DFT results

Task: estimate the r2SCAN shifted to the HSE06 gap result for Bi2GeO5 (C2/c).
Answer: refractive index in the long-wavelength limit 2.15, high-frequency dielectric constant ε_∞ 4.61, refractive index at a wavelength of 589 nm 2.22, static electronic birefringence 0.034, 589 nm birefringence 0.044 and Abbe number 21

Q: What does DFT (r2SCAN) give for the lanthanum platinum silicide LaPt2Si3 (I4/mmm)?
A: The unscreened Drude plasma energy is 3.92 eV, the minimum unscreened plasma energy over polarizations is 2.86 eV, the energy of the lowest-lying plasmon is 16.31 eV, the opaque-surface solar absorptance α_sol is 50 %, the T_lum (film thickness 10 nm) is 33 % and the width of the hyperbolic region is 0.00 eV.

Q: What does r2SCAN+rVV10 give for Sr6BiSb2As (P21/c)?
A: The Sb quadrupolar coupling magnitude is 86.3 MHz, the highest nuclear quadrupole resonance frequency of antimony is 24.5 MHz, the EFG V_zz (As) is 4.93 ×10²¹ V/m², the asymmetry parameter of the electric field gradient at As is 0.82, the As quadrupolar coupling magnitude is 37.1 MHz and the highest nuclear quadrupole resonance frequency of arsenic is 20.5 MHz.

Task: estimate the DFT (r2SCAN) result for Y2Ru2B2C (C2/m).
Answer: average imaginary part of the interband relative permittivity (800–2500 nm) 18

Task: estimate the DFT (r2SCAN) result for the scandium platinum germanide ScPt7Ge2 (I4/mmm).
Answer: imaginary part of the interband dielectric function at 0.5 eV 61, imaginary part of the interband dielectric function at 0.75 eV 43, imaginary part of the interband dielectric function at 1 eV 24, imaginary part of the interband dielectric function at 1.25 eV 22, imaginary part of the interband dielectric function at 1.5 eV 25 and imaginary part of the interband dielectric function at 2 eV 29

Task: estimate the DFT (r2SCAN) result for sternbergite (AgFe2S3) (Cmce).
Answer: average Bader charge of Ag 0.50 e, average Bader charge of Fe 1.07 e and average Bader charge of S -0.88 e

Task: estimate the r2SCAN+rVV10 result for the manganese uranium telluride MnUTe3 (Cmcm).
Answer: Drude plasma frequency 1.31 eV, √⟨v_F²⟩ 1.96 ×10⁵ m/s, electrical resistivity times electron MFP 64.0 ×10⁻¹⁶ Ω m², lowest Drude plasma frequency 0.79 eV, highest plasma frequency ω_p in any direction 1.72 eV and figure of merit ρλ along the optimal transport axis 38.8 ×10⁻¹⁶ Ω m²

Task: estimate the r2SCAN+rVV10 result for La6Sb3P2Se (C2/m).
Answer: reflectance at 450 nm 36 %, reflectance at 550 nm 31 %, reflectance at 633 nm 32 % and reflectance at 650 nm 33 %

Task: estimate the r2SCAN+rVV10 result for BaMgBiSb (I4/mmm).
Answer: imaginary part of the interband dielectric function at 3 eV 13 and imaginary part of the interband dielectric function at 5 eV 8.2

Q: What does DFT (r2SCAN) give for AcCoGeH (P4/nmm)?
A: The volume per atom is 18 Å3/atom.

Q: What does DFT (r2SCAN) give for CaPtF6 (C2/m)?
A: The m* of holes at 9° from the a-axis is 7.4 mₑ, the effective hole mass parallel to b is 8.0 mₑ and the hole effective mass at 9° from the normal to the ab plane is 12 mₑ.

Q: What does r2SCAN shifted to the HSE06 gap give for the francium protactinium fluoride FrPaF6 (R-3)?
A: The refractive index in the long-wavelength limit is 1.52, the high-frequency dielectric constant ε_∞ is 2.31, the refractive index at a wavelength of 589 nm is 1.53, the static electronic birefringence is 0.020, the 589 nm birefringence is 0.020 and the Abbe number is 72.

Task: estimate the hybrid DFT (HSE06) result for V4O7F5 (P1).
Answer: calculated smallest direct gap 2.83 eV

Q: What does DFT (r2SCAN) give for the tantalum gallium nitride Ta3Ga2N (P4132)?
A: The average Bader charge of Ta is 0.91 e, the average Bader charge of Ga is -0.46 e and the average Bader charge of N is -1.80 e.

Task: estimate the DFT (r2SCAN) result for Ag4In3Sn intermetallic (Pmm2).
Answer: volume per atom 21 Å3/atom

Q: What does DFT (r2SCAN) give for Hf2TiNiPd3As4 (Pm)?
A: The calculated fundamental gap including spin–orbit effects is 0.00 eV.